Simulation summary

Crystal & Space group & System & Method & Result \\
\hline
orthorhombic ordered In$_{0.8}$Al$_{0.2}$P$_{0.8}$Sb$_{0.2}$ & Imm2, orthorhombic & 4 GPa & MGGAC & optical transition energy (median) 5.011 eV \\
orthorhombic SbAlPAs & Pmm2, orthorhombic & - & DFT-HSE06 & theoretical band gap 0.00 eV \\
Mn2Pd3Ge & P-3m1 & at 6 GPa & MS-PBEl & average volume per atom 14.2 A^3/atom \\
orthorhombic AgTeS$_{2}$ & Pmn2$_{1}$, orthorhombic & 2 GPa & DFT-HSE06 & average volume per atom 23.4 A^3/atom \\
Ce2N2Cl5 & Cmmm & - & MACE-MPA-0 (machine-learned potential) & average volume per atom 30.1 A^3/atom \\
orthorhombic ordered Cs$_{2}$AuAs$_{0.5}$P$_{0.5}$ & Amm2, orthorhombic & -1.6% axial strain in the [100] direction & DFT-PBEsol & theoretical smallest direct gap 0.789 eV \\
monoclinic TiZn$_{2}$Al$_{5}$ & C2/m, monoclinic & - & DFT-r2SCAN & shortest bond length from Al to its first coordination sphere 2.555 Å; longest Al–neighbour distance in the first coordination sphere 3.088 Å \\
tetragonal ordered Sn$_{0.25}$Ge$_{0.5}$Si$_{0.25}$S$_{2}$ & P$\bar{4}$, tetragonal & - & DFT-HSE06 & theoretical band gap 3.48 eV \\